Calculated properties

LDA predicts that neutral interstitial boron in Sr3Ta4O12 [Im-3] (38-atom simulation cell) has a DOS within ~0.4 eV of E_F of 0.152 states/eV per atom. PBEsol gives Y2O2Cl5 [Cmmm] a DOS within ~0.4 eV of E_F of 1.350 states/eV per atom and a highest phonon frequency at q = 0 for the cell used in the calculation of 504.8 cm-1.